{"compound": "amorphous oxide of In and Ga in the atomic ratio 1:5", "system": "Ga atom (bonded to 4 O; 3.29 Å from the defect) at an O vacancy holding one H (charge -1; as H on metal; the missing O was bonded to 1 In and 2 Ga; nearest metals Ga at 1.4 Å, Ga at 1.6 Å, In at 2.4 Å, Ga at 2.8 Å and Ga at 3.4 Å)", "method": "HSE06 on r²SCAN geometries", "remark": "such values missed their lab check; a learned potential made the glass; metals trap two of the electrons, and in HSE06 such forms are almost never as stable as charge +1", "⁷¹Ga NMR quadrupolar coupling parameter C_Q [MHz]": -25.3}
{"compound": "amorphous oxide of Ga and Zn in the atomic ratio 5:1", "system": "Ga atom (bonded to 4 O at 1.80 to 1.97 Å), defect-free, melt-quenched sample 7", "method": "r2SCAN", "remark": "such values missed their lab check; a learned potential made the glass", "⁷¹Ga NMR quadrupolar coupling parameter C_Q [MHz]": 23.7, "electric-field-gradient (EFG) asymmetry η": 0.15}
{"compound": "amorphous 2:3:1 indium-gallium-zinc oxide", "system": "Ga atom (bonded to 4 O; 3.42 Å from the defect) at an O vacancy with one H 3.4 Å away (charge -1; as H on metal; the missing O was bonded to 2 In, 1 Ga and 1 Zn; the metals nearest to the vacant site are In at 1.5 Å, In at 1.8 Å, In at 2.6 Å, In at 2.8 Å and Ga at 3.4 Å)", "method": "LAK on r²SCAN geometries", "remark": "such values missed their lab check; a learned potential made the glass; metals trap two of the electrons, and in HSE06 such forms are almost never as stable as charge +1; the sign means little, as η is near 1", "⁷¹Ga NMR quadrupolar coupling parameter C_Q [MHz]": -14.7}
{"compound": "Ga₂O₃ (amorphous)", "system": "Ga atom (bonded to 5 O at 1.91 to 2.14 Å), defect-free, melt-quenched sample 5", "method": "r2SCAN", "remark": "such values missed their lab check; a learned potential made the glass", "⁷¹Ga NMR quadrupolar coupling parameter C_Q [MHz]": 16.0, "electric-field-gradient (EFG) asymmetry η": 0.60}
{"compound": "amorphous 1:4:1 indium-gallium-zinc oxide", "system": "Ga atom (bonded to 5 O; 2.83 Å from the defect) at interstitial H (charge +1; as a hydroxyl; nearest metals Zn at 2.5 Å, Ga at 2.6 Å, In at 2.6 Å, Ga at 2.8 Å and Ga at 2.8 Å)", "method": "r2SCAN", "remark": "such values missed their lab check; a learned potential made the glass; includes a lasting rearrangement of the glass", "⁷¹Ga NMR quadrupolar coupling parameter C_Q [MHz]": -17.0, "electric-field-gradient (EFG) asymmetry η": 0.71}
{"compound": "amorphous oxide of Ga and Zn in the atomic ratio 2:1", "system": "Ga atom (bonded to 4 O; 3.44 Å from the defect) at an O vacancy with one H 3.6 Å away (charge -1; as H on metal; the missing O was bonded to 2 Ga and 1 Zn; the metals nearest to the vacant site are Ga at 1.5 Å, Ga at 1.6 Å, Zn at 2.1 Å, Ga at 3.2 Å and Ga at 3.2 Å)", "method": "LAK on r²SCAN geometries", "remark": "such values missed their lab check; a learned potential made the glass; metals trap two of the electrons; includes a lasting rearrangement of the glass", "⁷¹Ga NMR quadrupolar coupling parameter C_Q [MHz]": -17.8}
{"compound": "amorphous oxide of Ga and Zn in the atomic ratio 1:1", "system": "Ga atom (bonded to 4 O; to 5 O without the defect; 1.91 Å from the defect) at an O vacancy (charge 0; the missing O was bonded to 1 Ga and 3 Zn; nearest metals Zn at 1.5 Å, Zn at 1.6 Å, Zn at 1.9 Å, Ga at 1.9 Å and Zn at 3.7 Å)", "method": "LAK on r²SCAN geometries", "remark": "such values missed their lab check; a learned potential made the glass", "⁷¹Ga NMR quadrupolar coupling parameter C_Q [MHz]": 14.6}
{"compound": "amorphous oxide of In and Ga in the atomic ratio 1:2", "system": "Ga atom (bonded to 4 O; 2.90 Å from the defect) at an O vacancy (charge +2; the missing O was bonded to 1 In and 2 Ga; nearest metals Ga at 2.0 Å, Ga at 2.3 Å, In at 2.5 Å, Ga at 2.9 Å and Ga at 3.1 Å)", "method": "r2SCAN", "remark": "such values missed their lab check; a learned potential made the glass", "⁷¹Ga NMR quadrupolar coupling parameter C_Q [MHz]": 14.4, "electric-field-gradient (EFG) asymmetry η": 0.63}
{"compound": "amorphous 1:2:1 indium-gallium-zinc oxide", "system": "Ga atom (bonded to 5 O; to 4 O without the defect; 3.10 Å from the defect) at interstitial H (charge -1; as a hydroxyl; nearest metals In at 2.7 Å, In at 2.9 Å, Ga at 3.1 Å, Ga at 3.2 Å and In at 3.2 Å)", "method": "LAK on r²SCAN geometries", "remark": "such values missed their lab check; a learned potential made the glass; metals trap two of the electrons, and in HSE06 such forms are almost never as stable as charge +1; includes a lasting rearrangement of the glass", "⁷¹Ga NMR quadrupolar coupling parameter C_Q [MHz]": 19.3}